First-principles data

With RPBE//r2SCAN+rVV10, we obtain for the reaction O(surface) + F2(g) → 2 F(surface) + 1/2 O2(g) on initially bare wurtzite ZnO(10-10) after replacing 6.0 O per nm² by 2 F apiece (A = 1.34 nm² per surface cell) (remark: not checked against measurements) an avg. reaction energy, zero to current coverage of -4.52 eV.

With HSE06//r2SCAN+rVV10, we obtain for the reaction NH3(g) → N(surface) + 3/2 H2(g) on initially bare Ge(100), with buckled dimers (p(2×2)), after adsorbing 1.6 N per nm² (1.28 nm² cell) (remark: r2SCAN+rVV10 missed its lab check on metals; a rebuilt layer, which a real surface needn't reach) an avg. reaction energy, zero to current coverage of 1.54 eV.

With rev-vdW-DF2//r2SCAN+rVV10, we obtain for the reaction HCl(g) → Cl(surface) + 1/2 H2(g) on initially bare Ru(0001), after adsorbing 15.9 Cl per nm² (0.76 nm² cell) (remark: r2SCAN+rVV10 missed its lab check; a rebuilt layer, which a real surface needn't reach) an avg. reaction energy, zero to current coverage of -0.54 eV.

With rev-vdW-DF2//r2SCAN+rVV10, we obtain for the reaction O(surface) + 2 HF(g) → 2 F(surface) + H2O(g) on bare anatase TiO2(101) after fluorine-for-oxygen substitution (2.6 O nm⁻² replaced, F:O exchange ratio 2:1) (A = 1.16 nm² per surface cell) (remark: not checked against measurements) an avg. reaction energy, zero to current coverage of -1.31 eV and a mean energy change of the reaction on going from 1.7 nm⁻² to this coverage of -1.29 eV.